Calculated properties

According to r²SCAN, the Frank partial of interstitial type in ZnTe [F-43m] (Burgers vector 1/3⟨111⟩, line along ⟨110⟩, fault plane (111), lowest core structure found, dipole array with cores 22 Å apart) (remark: not checked against measurements) has a smallest Zn-Te bond distance at the Te core of the dislocation of 2.57 Å, a max. Zn-Te bond length, Te core of 2.86 Å and a d(Te-Te) at the Te core of 2.78 Å.